DFT results

Crystal, Symmetry, Case, Method, Remark, Result
Zr₂HfWN₄, C2/m, -, OFR2, -, density of states within about 0.2 eV of the Fermi energy 0.205 states/eV per atom
NiCuAl₂, P4/mmm, "+2% biaxial strain in (001), no Poisson relaxation", hybrid DFT (HSE06), -, density of states within about 0.2 eV of the Fermi energy 0.175 states/eV per atom; mean carrier speed at the Fermi energy 13.20 10⁵ m/s; energy relative to the unstrained structure 8.592 meV atom⁻¹; average in-plane stress (tensile positive) 6.013 GPa
Nb₃Ni₄, I4/mmm, -, MS-B86bl, -, density of states within about 0.2 eV of the Fermi energy 0.637 states/eV per atom
MoB (molybdenum monoboride), I4₁/amd, under 2 GPa, DFT (LDA), -, density of states within about 0.2 eV of the Fermi energy 0.317 states/eV per atom
TaTi₄W₅, P4/mmm, -, DFT (r2SCAN), -, density of states within about 0.2 eV of the Fermi energy 1.429 states/eV per atom; Voigt–Reuss–Hill shear modulus 43.36 GPa; E_Hill 121.7 GPa; C11 260.9 GPa; C12 174.9 GPa; C13 186.5 GPa
CoPtCu5, Cm, +1% biaxial strain in the (001) plane, DFT-PBEsol, -, density of states within about 0.2 eV of the Fermi energy 0.720 states/eV per atom; spin polarization P close to the Fermi level -54.34 %; largest single-site spin moment (m_max) 1.605 μB; energy relative to the unstrained structure 2.135 meV atom⁻¹; average in-plane stress (tensile positive) 2.892 GPa
La2Pd2Tl, P4/mbm, -, OFR2, doubtful, density of states within about 0.2 eV of the Fermi energy 0.554 states/eV per atom
Pd₅AuBi₄, Immm, "+1.5% shear, axes [010] and [001]", AM05, -, density of states within about 0.2 eV of the Fermi energy 0.459 states/eV per atom
V5MnSi2, P-4m2, "+1.5% uniaxial strain along [001], other dimensions held", mBEEF, -, density of states within about 0.2 eV of the Fermi energy 0.637 states/eV per atom
Mn4CoAl5, P4/mmm, +1% biaxial strain in the (001) plane, SOGGA11, -, density of states within about 0.2 eV of the Fermi energy 0.514 states/eV per atom; spin polarization P close to the Fermi level -27.93 %; largest single-site spin moment (m_max) 2.262 μB
rock salt tantalum carbide, -, -, DFT (r2SCAN), -, density of states within about 0.2 eV of the Fermi energy 0.296 states/eV per atom; mean carrier speed at the Fermi energy 10.17 10⁵ m/s
Au₃Cu₂, R-3m, -, TM, -, density of states within about 0.2 eV of the Fermi energy 0.299 states/eV per atom
MoCuO₄, Cmmm, -, DFT-PBEsol, -, density of states within about 0.2 eV of the Fermi energy 0.330 states/eV per atom; spin polarization P close to the Fermi level 0.38 %; largest single-site spin moment (m_max) 0.197 μB
PbGe7, P-4m2, -, WC, -, density of states within about 0.2 eV of the Fermi energy 0.100 states/eV per atom
NiAgCu₃, Cm, -, vdW-DF3-opt1, -, density of states within about 0.2 eV of the Fermi energy 0.440 states/eV per atom
Sr2Rh2Ni, Immm, -, DFT (LDA), -, density of states within about 0.2 eV of the Fermi energy 1.019 states/eV per atom